DFT results

According to r²SCAN, ordered Ga0.25Al0.75Sb (P-43m) has a powder SHG coefficient of 91.1 pm/V, a largest second-harmonic generation d coefficient for all-parallel polarisations of 124 pm/V, an optical index n of 3.35 and a Miller's delta of 0.085 pm/V.